First-principles data

[DFT (PBEsol)] Cu2YBaGe2 (P-3m1), neutral germanium vacancy (V(Ge)), 24-atom supercell, referenced to the pure elements: formation energy E_f = 2.37 eV
[r2SCAN+rVV10] ZnRuSrP (P4/nmm), neutral ruthenium vacancy (V(Ru)), 32-atom supercell, referenced to the pure elements: formation energy E_f = 1.98 eV
[PBEsol+D3(BJ)] ordered AlP0.4Sb0.6 (I-4m2), neutral aluminum-on-antimony antisite defect (Al(Sb)) (site 2 of 2), 50-atom supercell, referenced to the pure elements (remark: doubtful: it includes the strain energy of another functional's geometry): formation energy E_f = 2.82 eV
[GAM] ThCr2Si2-type SrCo2Si2 (I4/mmm), neutral Si vacancy, 25-atom cell, from the pure elements (remark: doubtful: it relaxed to a cell whose proportions differ from the given one's by over 8%): formation energy E_f = 2.82 eV
[r2SCAN meta-GGA] Ca2Mg3Zn (P63/mmc), neutral Mg vacancy, 36-atom cell, from the pure elements: formation energy E_f = 1.07 eV
[DFT-LDA] Ga2CaO4 (Fd-3m), neutral calcium vacancy (V(Ca)), 28-atom supercell, referenced to the pure elements (remark: doubtful: it includes the strain energy of another functional's geometry): formation energy E_f = 9.80 eV
[r2SCAN meta-GGA] ZrTiN2 (P4mm), neutral Zr-on-Ti antisite (site 3 of 3), 48-atom cell, from the pure elements: formation energy E_f = -0.11 eV
[DFT-LDA] Ga8Te3Se3S2 (Cm), neutral gallium vacancy (V(Ga)) (site 8 of 8), 32-atom supercell, referenced to the pure elements (remark: doubtful: it includes the strain energy of another functional's geometry): formation energy E_f = 2.39 eV